First-principles data

At the HSE06 hybrid DFT level, MgSc2Pd4Sn in R-3m shows an electronic DOS in a window of about ±0.2 eV centered on the Fermi energy of 0.285 states/eV per atom.

According to r2SCAN meta-GGA, MgHf2Ir3(110) surface in P4/mmm (8.9 Å film) (remark: doubtful) has an electronic DOS in a window of about ±0.2 eV centered on the Fermi energy of 0.468 states/eV per atom.

According to HSE06 hybrid DFT, the (110) surface of MgPdAu6 in Fmmm (4.7 Å film) has an electronic DOS in a window of about ±0.2 eV centered on the Fermi energy of 0.220 states/eV per atom.

At the AM05 level, BaPt2Zn2(100) surface in I4/mmm (4.3 Å film) shows an electronic DOS in a window of about ±0.2 eV centered on the Fermi energy of 0.414 states/eV per atom.

At the BEEF-vdW level, a (100) film of YFe4Ge2 (about 7 Å thick, with Pb for the outermost Ge) shows an electronic DOS in a window of about ±0.2 eV centered on the Fermi energy of 0.952 states/eV per atom, a DOS spin polarization near E_F of -8.27 % and a max. atomic spin moment m_s of 2.103 Bohr magnetons.

According to DFT (PBEsol), Sc2ZnAl3(10-10) surface in P6_3/mmc (13.8 Å film) has an electronic DOS in a window of about ±0.2 eV centered on the Fermi energy of 0.805 states/eV per atom.

At the HSE06 hybrid DFT level, IrRhCo2(100) surface in I-4m2 (7.2 Å film) shows an electronic DOS in a window of about ±0.2 eV centered on the Fermi energy of 0.416 states/eV per atom, a DOS spin polarization near E_F of -11.95 % and a max. atomic spin moment m_s of 2.292 Bohr magnetons.

According to HSE12s, Sc3Pt4In(10-10) surface in R-3m (5.3 Å film) has an electronic DOS in a window of about ±0.2 eV centered on the Fermi energy of 0.425 states/eV per atom.

At the MS-PBEl level, TaMo6 in I4/mmm shows an electronic DOS in a window of about ±0.2 eV centered on the Fermi energy of 0.473 states/eV per atom.

According to DFT (PBEsol), CoNiAs(010) surface in Pnma (7.0 Å film) has an electronic DOS in a window of about ±0.2 eV centered on the Fermi energy of 0.762 states/eV per atom.

At the r2SCAN meta-GGA level, the (100) surface of VMoRu in P4/nmm (12.1 Å film) shows an electronic DOS in a window of about ±0.2 eV centered on the Fermi energy of 0.890 states/eV per atom.

According to BLYP, La2AuGe(110) surface in P4/mmm (10.3 Å film) (remark: doubtful) has an electronic DOS in a window of about ±0.2 eV centered on the Fermi energy of 0.800 states/eV per atom.